Calculations on the CuSbS2(001)/Sr3Ti2O7(001) interface with r2SCAN+rVV10 with HSE06 band edges yield a valence offset (film less substrate) of 0.427 eV and a conduction offset (film less substrate) of -1.39 eV.